Calculated properties

amorphous InGaZnO4 with 6.9 OH per nm², band of the Ga-O stretch of OH bonded to Ga and Mo (one mode per cell) at the reacting site before the step O-MoO2Cl* + H2O → O-MoO2(OH)* + HCl (earlier: MoO2Cl2 binds at O-H and loses Cl as HCl), 1.2 nm² cell by rev-vdW-DF2 (remark: not checked against measurements; one small patch, and a learned potential made the glass) → integrated IR absorption intensity per cell, polarised along the surface normal 19 km/mol
otherwise H-covered 4H-SiC(11-20), band of the bend of SiH bonded to three C (mixed with the Si-C stretch of C bonded to four Si; the highest in wavenumber of 3 such; one mode per cell) at the reacting site after the step SiH4(g) → SiH3* + H* (at two bonded surface atoms (bare Si and bare C)), 1.1 nm² cell by PBEsol (remark: not checked against measurements; the product may have lower forms) → integrated IR absorption intensity per cell, polarised along the surface normal 71 km/mol
α-cristobalite SiO2(101) with 4.9 single silanols per nm², band of the Ge-O stretch of OH bonded to Ge (one mode per cell) at the reacting site before the step Ge-O-H* + Hf(NMe2)4 → Ge-O-Hf(NMe2)3* + HNMe2 (earlier: GeCl4 binds at O-H and loses Cl as HCl, then H2O replaces the grafted group's Cl with OH, releasing HCl (three times)), 1.6 nm² cell by PBEsol (remark: not checked against measurements; rough, from few k-points) → integrated IR absorption intensity per cell, summed over both in-plane polarisations 57 km/mol
β-Si3N4(0001) with NH2 and NH coverages of 6.0 and 6.0 nm⁻², band of the bend of NH bonded to two Si (2 modes per cell) at the reacting site before the step N-H* + Si(nPr)Cl3 → N-Si(nPr)Cl2* + HCl, 1.5 nm² cell by PBEsol (remark: not checked against measurements) → integrated IR absorption intensity per cell, polarised along the surface normal 20 km/mol
Ge(100)-(2×1) with 0.5 ML SH and 0.5 ML H (one of each on every dimer, SH all on one side of the row), band of the antisymmetric deformation of CH3 bonded to N (12 modes per cell) at the reacting site after the step S-H* + Hf(NMe2)4 → S-Hf(NMe2)3* + HNMe2, 1.3 nm² cell by r2SCAN+rVV10 (remark: not checked against measurements; the product may have lower forms) → integrated IR absorption intensity per cell, polarised along the surface normal 23 km/mol
hydrogen-terminated silicon (100)-(2×1) with one hydrogen atom at each end of every dimer, band of the C-C stretch of CH3 bonded to C (mixed with the wag of CH2 bonded to C and Si; one mode per cell) at the reacting site after the step Si-H* + Si(nPr)(OMe)3 → Si-Si(nPr)(OMe)2* + MeOH, 1.2 nm² cell by r2SCAN+rVV10 (remark: not checked against measurements; the product may have lower forms) → integrated IR absorption intensity per cell, polarised along the surface normal 0.0 km/mol
Ru(0001), with a quarter layer of O in hcp hollows (2×2), band of the bend of CH bonded to two C and Ru (mixed with the C-C stretch of CH bonded to two C and Ru; the 3rd highest in wavenumber of 5 such; 6 modes per cell) at the reacting site after the step RuCp2 → C10H9Ru* + H* (RuCp2 dissociates at a C-H bond of a ring), 1.0 nm² cell by PBEsol (remark: not checked against measurements; the product may have lower forms) → integrated IR absorption intensity per cell, polarised along the surface normal 2.5 km/mol
bare Mo(110), band of the umbrella of CH3 bonded to C (mixed with the C-C stretch of CH2 bonded to C and Ru; scissor of CH2 bonded to C and Ru; the lower in wavenumber of 2 such; one mode per cell) at the reacting site after the step Ru(dmbd)(CO)3 → Ru(dmbd)(CO)2* + CO* (dmbd = 2,3-dimethylbutadiene), 1.1 nm² cell by r2SCAN+rVV10 (remark: not checked against measurements; the product may have lower forms) → integrated IR absorption intensity per cell, polarised along the surface normal 0.0 km/mol